Computed values

At the r²SCAN level, CsCa2SmCu8Si6As2 (P4/mmm) shows a shear modulus of 42 GPa and a Young's modulus of 105 GPa.